tetragonal Zr-Mo-Rh compound Zr6MoRh(100) surface [I4/mmm], thickness t = 4.6 Å by GGA-PBEsol -> electron work function 3.93 eV
V6TeSe [Pm-3] by WC -> average DOS within approximately ±0.4 eV of the Fermi level 0.656 states/eV per atom, Hill shear modulus 103.8 GPa, VRH-averaged elastic modulus E 262.7 GPa, maximum zone-centre vibrational frequency of the computational cell 297.1 1/cm, Poisson's ratio (Voigt–Reuss–Hill average) 0.265, longitudinal wave speed cL in a polycrystal 6.499 km/s
trigonal ordered Ta0.75Nb0.25W2 [P3m1], neutral point defect Nb_Ta (next to 8 W), supercell size: 36 atoms by GGA-PBEsol -> average DOS within approximately ±0.4 eV of the Fermi level 0.486 states/eV per atom
Sn3S2Se4, neutral point defect V_Sn (next to 1 S and 5 Se) in a sheet, relative to the pure elements, supercell of 27 atoms by LDA (remark: doubtful: it includes the strain energy of another functional's geometry) -> E_form 2.39 eV
trigonal ordered In0.5Ga0.5As0.25Sb0.75(11-20) surface [P3m1], thickness t = 6.6 Å by HSE06 (remark: doubtful: it includes the strain energy of another functional's geometry) -> E_surf 0.37 J/m^2
trigonal tantalum molybdenum niobium carbide (Ta9MoNb2C6) [P3m1], distant dopant pair by HSE06 (remark: doubtful: it includes the strain energy of another functional's geometry) -> pair interaction energy (negative = attractive) 0.040 eV
FrAt [Pm-3m], (110) surface, 13.2 Å film by GGA-PBEsol -> calculated minimum direct energy gap 2.433 eV
rhombohedral In3Al2N2P3 [R3m] by PET-OMat-S (machine-learned potential) (remark: without LO-TO splitting) -> highest Γ-point phonon frequency 682 1/cm